Calculated properties

gaseous LuOCl, name: chlorooxolutetium / ωB97M-V//ωB97X-D3(BJ) / Lu 6s share of the extra electron's orbital in the relaxed anion 64 % / Lu 5d share of the extra electron's orbital in the relaxed anion 7 % / share of the extra electron's orbital in the relaxed anion that lies outside the free atoms' occupied shells 23 % / root-mean-square radius of the extra electron's orbital in the relaxed anion 2.4 Å
dissociation of gaseous GaH3(CO) into GaH3 and CO / PBE0-D3(BJ)//ωB97X-D3(BJ) (remark: not checked against measurements) / bond dissociation energy at 0 K 0.37 eV
Si2Ta in #180, vacancy-mediated copper diffusion, substitutional on the Ta site, paired with V_Ta / RPBE on r²SCAN geometries (remark: the same calculation in r2SCAN missed its lab check; an upper bound) / activation energy of diffusion at a fixed vacancy concentration 4.98 eV
γ-InSe, bromine atom occupying a selenium lattice site (Br_{Se}), Wyckoff 3a site, 3-fold coordinated by In, mean neighbour distance 2.65 Å / DD-RSH-CAM (remark: this method missed its lab check) / highest stable charge 1 e / lowest stable charge 0.00 e
substitutional hydrogen on an oxygen site, H_O, in amorphous indium gallium zinc oxide (In:Ga:Zn = 1:3:6), charge -1, with H bonded to Zn at 1.68 Å, Ga at 1.90 Å, Zn at 2.22 Å, and 2.42 Å from the nearest O / DFT-r2SCAN (remark: a learned potential made the glass; this method's wavenumbers just missed their lab check) / highest harmonic wavenumber of H 1369 cm-1 / Bader charge of H -0.48 e
gaseous Cu(nacnac)(PH3), name: (N,N'-dimethyl-2,4-pentanediiminato)(phosphine)copper / B2GP-PLYP-D3(BJ)//ωB97X-D3(BJ) (remark: not checked against measurements; spin-contaminated) / vertical ionization energy 6.59 eV / adiabatic ionization energy 6.48 eV
isolated V⁰–Os⁰ atom pair, lowest-lying state found, taken as positive with the positive pole at Os / scalar-relativistic r²SCAN / dipole moment (0.3 Å apart) 0.00 D / dipole moment (0.35 Å apart) 0.82 D / dipole moment (0.4 Å apart) -0.80 D / dipole moment (0.45 Å apart) -2.31 D / dipole moment (0.5 Å apart) 1.90 D / dipole moment (0.6 Å apart) -0.44 D
gaseous RuCp⁻, quintet, anion of: (cyclopentadienyl)ruthenium / ωB97X-D3(BJ) (remark: a ground state's spin is unsure) / zero-point energy 2.222 eV
bare Ru(0001) versus amorphous Si2N2O with 1.7 NH2, 3.4 OH and 3.4 NH per nm², initial uptake of bis(ethylcyclopentadienyl)ruthenium after the inhibitor aniline (100 Pa; a layer with a one-molecule gap in each cell wherever it stays), p_precursor = 10 Pa / transition-state theory on optB88-vdW//r²SCAN+rVV10 (no better than guessing on published processes) (remark: r2SCAN+rVV10 missed its lab check on sticking probabilities; first steps on ideal surfaces, not a film's selectivity; one patch of a glass that a learned potential made; the slab has a lower form; this approach missed its lab check on selectivity; uptake on Ru(0001) may be too high; uptake on Si2N2O may be too high) / log10 of the uptake rate on Ru(0001) over that on Si2N2O (150 °C) 20.8 / log10 of the uptake rate on Ru(0001) over that on Si2N2O (250 °C) 16.7 / log10 of the uptake rate on Ru(0001) over that on Si2N2O (350 °C) 14.0
bare (0001) β-Si3N4, C atom (bonded to 3 H and N; 1.9 Å above the adsorbate-free surface's top heavy atom) of intact adsorbed SiMe3(NMe2), adsorbed at a surface density of 0.67 × 10¹⁴ per cm² / r²SCAN ΔSCF on r²SCAN+rVV10 geometries (remark: its lab check passed, but had no case like this; the surface is metastable, as it has a lower form; at best metastable, as a reacted form is lower) / core-level C 1s binding energy (from the vacuum level of the adsorbate-free surface, calibrated to one measured line) 290.97 eV
CO2(ads) on Ru(10-15) / detailed balance with unit sticking on optB88-vdW//rev-vdW-DF2 (remark: the same calculation in rev-vdW-DF2 missed its lab check on binding energies) / log10 of the desorption rate constant in s⁻¹ (200 °C) 4.4 / log10 of the desorption rate constant in s⁻¹ (300 °C) 6.5 / log10 of the desorption rate constant in s⁻¹ (400 °C) 7.9
gas-phase dissociative ionization e⁻ + InMe2(SH) → InMe2 + SH⁺ + 2 e⁻ / B2GP-PLYP-D3(BJ)//ωB97X-D3(BJ) (remark: not checked against measurements) / thermochemical threshold energy at 0 K 13.68 eV
gas-phase negative ion formation via e⁻ + AsOBr → AsBr⁻ + O / r²SCAN-D4//ωB97X-D3(BJ) (remark: not checked against measurements) / thermochemical threshold energy at 0 K 3.85 eV
Gd+Ta co-substituted ZrO2 with the tetragonal P42/nmc structure (cation-site fractions: 3.12% Gd, 3.12% Ta), 0 GPa, Zr30GdTaO64 quasirandom supercell, single configuration / HSE06 on r²SCAN+rVV10 geometries (remark: the same calculation in r2SCAN+rVV10 missed its lab check) / energy relative to the polar Pca21 phase 28.4 meV per formula unit
polar orthorhombic (Pca21) HfO2 with Ga on 12.5% of the cation sites and Ta on 12.5% of the cation sites, stress-free, one quasi-random Hf24Ga4Ta4O64 cell, single domain, axis 1 the long one and 3 along the polarization as counted from fluorite / r²SCAN+rVV10 (remark: functionals disagree widely) / clamped-ion piezoelectric constant e33 0.58 C/m² / internal-strain part of the piezoelectric constant e33 -2.41 C/m²
the reaction MoO2Br2* + Si(CH3)3* → MoO2Br* + SiBr(CH3)3* on Mo(110) / optB88-vdW//rev-vdW-DF2 (remark: the same calculation in rev-vdW-DF2 missed its lab check; the saddle is only one stage's, and another may be higher; DFT didn't follow the whole path) / activation barrier from the separately adsorbed reactants 2.08 eV